Calculated properties

Sn7C (space group P-43m), -4.5% biaxial strain in the (001) plane
functional: GGA-PBE
volume: 29.8 Å³/atom